Simulation summary

amorphous indium-zinc oxide (1:3 In:Zn), O atom (bonded to 1 In and 3 Zn; 2.76 Å from the defect) at interstitial H (charge -1; as H on metal; nearest metals In at 1.8 Å, Zn at 2.5 Å, Zn at 2.6 Å, Zn at 2.7 Å and Zn at 3.2 Å); LAK on r2SCAN geometries (remark: such values missed their lab check; a learned potential made the glass; usually not the lowest form at this charge); nuclear quadrupole coupling constant C_Q of ¹⁷O: 1.52 MHz